[HSE06-D3(BJ)//r2SCAN+rVV10] α-cristobalite SiO2(101) with 4.9 single silanols per nm², reaction O-V(NMe2)3* → O-V(NMe2)(NMeCH2)* + HNMe2 (hydrogen transfer between ligands; following O-H* + V(NMe2)4 → O-V(NMe2)3* + HNMe2; the grafted V is bonded to one O of the surface), 1.63 nm² cell (remark: not checked against measurements; the initial surface has a lower form; the reference surface isn't in its lowest form): energy of reaction to the separated products = 1.34 eV, reaction energy, final state = products on the surface before desorption = 0.42 eV
[rev-vdW-DF2] reaction of adsorbed N,N'-diisopropylacetamidinate with adsorbed HCOOH to give adsorbed N,N'-diisopropylacetamidine and adsorbed HCOO on Co(0001), HiPr-amd: N,N'-diisopropylacetamidine, iPr-amd: N,N'-diisopropylacetamidinate (remark: not checked against measurements): energy of reaction with all species adsorbed separately = -0.49 eV
[rev-vdW-DF2] step SiH2Cl2* → SiHCl2* + H* on Cp-precovered CoSi(100) (Co/Si termination, 1.9 Cp nm⁻²), 1.56 nm² cell (remark: not checked against measurements): energy of reaction with all species adsorbed separately = 0.00 eV
[r2SCAN on r2SCAN+rVV10 geometries] amorphous ZnSnO3, reaction Zn-O + H2O → Zn-OH + H-O of one molecule with one Zn-O bond, at one 2.01 Å bond picked for a low transition state, with the attacked Zn bonded to 4 O, and the leaving O to 2 Sn and 1 Zn at angles of 98° and 132° to the bond (remark: the same calculation in r2SCAN+rVV10 missed its lab check on reaction energies; a learned potential made the glass; other bonds change too; the search is unsure in glasses with a metal; includes a lasting rearrangement of the glass): ΔE_rxn (vs. free molecule + empty glass, negative = favourable) = -0.02 eV